Simulation summary

crystal & symmetry & case & theory & remark & conduction-band effective mass [mₑ] \\
\hline
BaTa2S6 & C2/m & +1% biaxial strain in the (100) plane & r2SCAN & - & 0.85 \\
triclinic C22H12N2O2S & P-1 & at 2 GPa & rev-vdW-DF2 & doubtful & 4.17 \\
rhombohedral Zn6CdSe7 & R3m & -0.75% biaxial strain in the (0001) plane & r2SCAN+D3(BJ) & - & 0.13 \\
monoclinic C2H8N2 & P2_1/c & at 4 GPa & LDA & - & 0.61 \\
SrTaNO2 & P4mm & - & WC & - & 0.47 \\
rhombohedral Ag2KPCl6 & R3 & +3% biaxial strain in the (0001) plane & HSE06 & - & 0.90 \\
monoclinic CdZn2Pb3S3Se3 & Cm & - & PBEsol & doubtful & 0.75 \\
La2GeBr2 & R-3m & - & rVV10 & - & 0.35 \\
orthorhombic GeIF3 & Cmc2_1 & at 3 GPa & LDA & - & 0.40 \\
triclinic Ge4H6Cl10Si4 & P-1 & - & GLLB-SC & doubtful & 4.67 \\
cubic CdMgRb2F6 & Fm-3m & -1% biaxial strain in the (001) plane & PBEsol & - & 0.51 \\
cubic YOH & F-43m & on the lattice of LaOH & LDA (VWN) & - & 0.65 \\